Calculated properties

Task: estimate the TM result for Fr<sub>2</sub>TlRhF<sub>6</sub>(110) surface (space group Fm-3m) (film thickness 13.1 Å).
Answer: ionization potential 4.56 eV

Q: What does r2SCAN+rVV10 give for molybdenum substituting for vanadium in rutile vanadium dioxide (1 in every 8 substituted)?
A: The substitution energy is 1.43 eV.

Q: What does HLE17 give for an atomically thin sheet of chromium sulfide chloride (CrSCl) (space group P3m1) (2L)?
A: The largest spin moment on one atom is 3.424 μB.

Q: What does PBEsol give for Ti<sub>3</sub>Nb<sub>2</sub>(001) surface (space group I4/mmm) (film thickness 7.3 Å)?
A: The work function is 3.37 eV.

Task: estimate the r2SCAN+SOC result for tantalum substituting for titanium in TiIrZn<sub>2</sub> (space group F-43m) (1 in every 8 substituted).
Answer: substitution energy 0.60 eV

Task: estimate the SevenNet-0 (machine-learned potential) result for WPt<sub>2</sub>Ni<sub>2</sub> (space group C2/m) (remark: doubtful: it relaxed to a cell whose proportions differ from the given one's by over 8%).
Answer: energy of formation -0.30 eV per atom

Q: What does r²SCAN give for the neutral tungsten self-interstitial in Ba<sub>2</sub>WInO<sub>6</sub> (space group Fm-3m) (calculated in a cell of 30 atoms)?
A: The density of states within about 0.4 eV of the Fermi level is 0.360 states/eV per atom.

Task: estimate the vdW-DF3-opt1 result for a neutral As vacancy (site 4 of 5) in Ga3Al3NAs5 (space group Pm) (24-atom cell, from the pure elements) (remark: doubtful: it includes the strain energy of another functional's geometry).
Answer: defect formation energy 2.46 eV

Q: What does LDA give for Y<sub>2</sub>Cu<sub>3</sub>AlGa (space group Cm)?
A: The energy of formation is -0.39 eV per atom.

Q: What does r2SCAN+SOC give for Li<sub>4</sub>UO<sub>5</sub>(110) surface (space group I4/m) (film thickness 18.9 Å)?
A: The theoretical smallest direct gap is 2.070 eV.

Task: estimate the PET-MAD-S 1.6 (machine-learned potential) result for La5Ag4Cu (space group P4/mmm).
Answer: bulk modulus 53 GPa

Q: What does PBEsol give for a neutral Mo vacancy (site 1 of 7) in Ti3Mo13 (space group Amm2) (32-atom cell)?
A: The density of states within about 0.4 eV of the Fermi level is 0.724 states/eV per atom.